First-principles data

a stack of monoclinic HfO2(010) between TiN(001) electrodes with 3.7 more O per nm², interface 2
functional: LAK
remark: one small model of the interface; the same calculation in HSE06 failed its lab check on electron barriers
hole barrier from the Fermi level to the oxide's VBM: 2.99 eV

metal–insulator–metal stack of a-SiO$_2$ between Mo(110) electrodes, with 1.8 more O atoms per nm², interface ID: 1
functional: LAK
remark: one small model of the interface; the same calculation in HSE06 failed its lab check on electron barriers
hole barrier from the Fermi level to the oxide's VBM: 3.76 eV

stack of amorphous ZrO$_2$ between TiN(001) electrodes with 5.2 extra O atoms/nm², interface ID: 2
functional: DFT-PBEsol
remark: one small model of the interface; the same calculation in HSE06 failed its lab check on electron barriers
hole barrier from the Fermi level to the oxide's VBM: 2.09 eV

stack of orthorhombic Hf0.5Zr0.5O2 between TiN(111) electrodes with 5.6 more O per nm², interface ID: 2
functional: DFT-PBEsol
remark: one small model of the interface; the same calculation in HSE06 failed its lab check on electron barriers
hole barrier from the Fermi level to the oxide's VBM: 3.24 eV

stack of monoclinic HfO2(001) between TaN(001) electrodes, interface ID: 1
functional: DFT-PBEsol
remark: one small model of the interface; the same calculation in HSE06 failed its lab check on electron barriers
hole barrier from the Fermi level to the oxide's VBM: 3.50 eV

a stack of monoclinic HfO2(010) between W(110) electrodes, interface 1
functional: LAK
remark: one small model of the interface; the same calculation in HSE06 failed its lab check on electron barriers
hole barrier from the Fermi level to the oxide's VBM: 3.63 eV

symmetric Ti$_3$AlC(001)/a-HfO$_2$/Ti$_3$AlC(001) capacitor structure, interface ID: 2
functional: DFT-r2SCAN
remark: one small model of the interface; the same calculation in HSE06 failed its lab check on electron barriers
hole barrier from the Fermi level to the oxide's VBM: 3.84 eV

a stack of amorphous HfO2 between Ru(0001) electrodes, interface 2
functional: DFT-HSE06
remark: one small model of the interface; run without spin; this method failed its lab check on electron barriers
hole barrier from the Fermi level to the oxide's VBM: 2.85 eV

a-Al$_2$O$_3$ dielectric layer contacted on both sides by Ru(0001), interface ID: 2
functional: LAK
remark: one small model of the interface; the same calculation in HSE06 failed its lab check on electron barriers
hole barrier from the Fermi level to the oxide's VBM: 2.85 eV